orthorhombic AlInN2(010) [wurtzite (10-10)] on palmierite-type Sr3V2O8(0001) was studied in r2SCAN+rVV10, where its separation work equals 1.19 J m⁻², its shortest film–substrate distance equals 2.21 angstrom and its interface dipole barrier equals 3.24 eV.
Cm InGa3N4(010) [wurtzite (11-20)] on Fm-3m BaTe(100) was studied in r2SCAN+rVV10, where its separation work equals 0.72 J m⁻², its shortest film–substrate distance equals 2.81 angstrom and its interface dipole barrier equals 0.64 eV.
antiperovskite Ti3AlN(110) on hexagonal Zr5Al3C(10-10) was studied in r2SCAN+rVV10, where its separation work equals 3.68 J m⁻², its shortest film–substrate distance equals 2.64 angstrom and its contact potential Vc equals -0.63 eV.
Within r2SCAN+rVV10, tetragonal CsAgO(110) on orthorhombic MgTe2O5(010) is found to have a separation work of 0.61 J m⁻², a shortest film–substrate distance of 2.00 angstrom and an interface dipole barrier of -2.65 eV.